## Si: silicon with 1 Pt and 1 H added, structure 35ec79
PBEsol results
energy relative to the initial configuration: -0.04 eV

## GdTlO$_2$ (R$\bar{3}$m, rhombohedral)
r²SCAN results
density: 9.36 g cm⁻³
decomposition energy (negative if stable): 101 meV atom⁻¹
energy of cohesion: 5.42 eV atom⁻¹